First-principles data

[HISS] trivalent silicon defect bonded to three oxygen atoms near the SiO2/Si(001) interface in model 4, 3.3 Å into the amorphous SiO2 from interface 1, total charge 0, reaction: Si• + HF → Si-F + H (remark: one path at one site in one model; the released atom ends up bonded, not free; not checked against measurements): apparent reaction barrier measured from the isolated neutral dangling bond and gaseous HF = 0.93 eV